## weberite-type NbLa3O7 (Pnma), (100) plane strained biaxially by -2.4%
PBEsol results
frequency of the lowest Γ-point optical mode (negative values denote imaginary frequencies): 47.64 cm^-1
mean electronic dielectric constant ε_∞: 5.123
orientationally averaged refractive index in the long-wavelength limit: 2.263

## Nb4Cu3 (P6/mmm)
HSE06 results
frequency of the lowest Γ-point optical mode (negative values denote imaginary frequencies): 103.7 cm^-1